{"formula": "CdP2O6", "sg": "P-31m", "xc": "r2SCAN meta-GGA", "lowest optical-branch frequency at the BZ center (negative for an imaginary mode) [cm^-1]": 144.2, "mean clamped-ion dielectric constant": 3.334, "direction-averaged n(0)": 1.826, "birefringence (ne − no)": -0.042}
{"formula": "WRu₃N₄", "sg": "Cmm2, No. 35", "xc": "PET-OMat-S (machine-learned potential)", "lowest optical-branch frequency at the BZ center (negative for an imaginary mode) [cm^-1]": 47.03}
{"formula": "stannite Cu₂HgSiTe₄", "xc": "PET-MAD-S 1.6+D3(BJ) (machine-learned potential)", "lowest optical-branch frequency at the BZ center (negative for an imaginary mode) [cm^-1]": 39.26}
{"formula": "BaCrNiAs₂", "sg": "I4̄m2, No. 119", "xc": "DFT (PBEsol)", "lowest optical-branch frequency at the BZ center (negative for an imaginary mode) [cm^-1]": 90.17}
{"formula": "Ga₃AlP₂Sb₂", "sg": "R3m, No. 160", "case": "ε_[112̄0] = +2.4%, uniaxial", "xc": "DFT-LDA", "lowest optical-branch frequency at the BZ center (negative for an imaginary mode) [cm^-1]": 41.27}
{"formula": "In3Ga3N5As", "sg": "P3m1", "xc": "DFT (PBEsol)", "lowest optical-branch frequency at the BZ center (negative for an imaginary mode) [cm^-1]": 17.83}
{"formula": "CsRb₃Se₂", "sg": "P4̄m2, No. 115", "xc": "HSE06 hybrid DFT", "lowest optical-branch frequency at the BZ center (negative for an imaginary mode) [cm^-1]": 41.17}
{"formula": "Ga₄Se₃S", "sg": "P6₃mc, No. 186", "case": "(0001)-plane biaxial strain: +2.4%, cell clamped out of plane", "xc": "SevenNet-0+D3(BJ) (machine-learned potential)", "lowest optical-branch frequency at the BZ center (negative for an imaginary mode) [cm^-1]": 10.98}
{"formula": "AgGa4AlSe8", "sg": "P-42m", "xc": "r2SCAN meta-GGA", "lowest optical-branch frequency at the BZ center (negative for an imaginary mode) [cm^-1]": 39.65}
{"formula": "Cu₂GaAlOSe₃", "sg": "P1, No. 1", "case": "using the Cu₂InAlOSe₃ cell parameters", "xc": "DFT (PBEsol)", "lowest optical-branch frequency at the BZ center (negative for an imaginary mode) [cm^-1]": 46.90}
{"formula": "Be2HgZn3O6", "sg": "P3m1", "xc": "MACE-MPA-0 (machine-learned potential)", "lowest optical-branch frequency at the BZ center (negative for an imaginary mode) [cm^-1]": 16.76}
{"formula": "MgTiPdIn", "sg": "P4mm", "xc": "HSE06 hybrid DFT", "lowest optical-branch frequency at the BZ center (negative for an imaginary mode) [cm^-1]": 84.63}
{"formula": "NaLuRuH₆", "sg": "F4̄3m, No. 216", "xc": "DFT (PBEsol)", "lowest optical-branch frequency at the BZ center (negative for an imaginary mode) [cm^-1]": 142.9, "mean clamped-ion dielectric constant": 5.622, "direction-averaged n(0)": 2.371, "birefringence (ne − no)": 0.000}
{"formula": "HfCoGe", "sg": "P4/nmm, No. 129", "xc": "r2SCAN meta-GGA", "lowest optical-branch frequency at the BZ center (negative for an imaginary mode) [cm^-1]": 94.61}
{"formula": "BaCuBiTe₃", "sg": "P2₁/m, No. 11", "xc": "PET-OMat-S (machine-learned potential)", "lowest optical-branch frequency at the BZ center (negative for an imaginary mode) [cm^-1]": 26.51, "orientation-averaged phonon thermal conductivity at 300 K [W/(m·K)]": 0.490, "average lattice thermal conductivity of the isotopically pure crystal at 300 K [W/(m·K)]": 0.490}
{"formula": "Ta₃Nb₅", "sg": "P4/mmm, No. 123", "xc": "PET-MAD-S 1.6 (machine-learned potential)", "lowest optical-branch frequency at the BZ center (negative for an imaginary mode) [cm^-1]": 35.55}